antipolar o-ZrO2 (Pbca) with 12.5% Tb cation substitution compensated by 3.12% vacancies on the O sublattice, stress-free, one quasi-random Zr28Tb4O62 cell
functional: r2SCAN+rVV10
volume per cation: 34.58 Å3

N,H-codoped polar orthorhombic HfO2 (Pca2_1) with N on 1.56% and H on 1.56% of the anion sites, stress-free, Hf32O62NH cell, uniform polarization reversal with oxygen crossing the cation planes, through Pbcm
functional: r2SCAN+rVV10
V_TS per cation: 32.35 Å3
computed energy band gap (at the transition state): 4.32 eV

Hf0.5Zr0.5O2 (polar orthorhombic Pca2₁) doped with Sr on 3.12% of the cation sublattice and charge-balanced by vacancies on 1.56% of O sites, (111) film at -3% biaxial strain, one quasi-random Zr16Hf15SrO63 cell, uniform polarization reversal through the tetragonal structure
functional: r2SCAN+rVV10
remark: the tetragonal structure is distorted
V_TS per cation: 32.99 Å3
computed energy band gap (at the transition state): 4.08 eV

HfO2 (polar orthorhombic Pca2₁) doped with In on 6.25% of the cation sublattice and charge-balanced by vacancies on 1.56% of O sites, clamped to the polar phase's (001) plane at -2% biaxial strain, in its own lowest orientation, one quasi-random Hf30In2O63 cell
functional: r2SCAN+rVV10
volume per cation: 33.19 Å3
σ_∥ (mean in-plane stress, tensile positive): -1.2 GPa